Task: estimate the vdW-DF3-opt1 result for a neutral As-on-P antisite defect (As_P) (next to 4 Al) in GaAl3P2As2 in P3m1, trigonal (32 atoms per supercell, pure elements as reference).
Answer: defect formation energy 0.3 eV

Q: What does PBEsol give for Ta3NbO6 in P-1, triclinic?
A: The volume per atom is 13 Å^3/atom.

Task: estimate the r²SCAN result for AlBAs2 (11-20) in R3m, rhombohedral (9.2 Å thick layer).
Answer: ionization potential (IP) 5.2 eV

Task: estimate the optB88-vdW result for the neutral Cd vacancy (V_Cd) (site 2 of 2) in Cd2Zn4S3Se3 in Pm, monoclinic (24 atoms per supercell, pure elements as reference) (remark: doubtful: it includes the strain energy of another functional's geometry).
Answer: defect formation energy 2.8 eV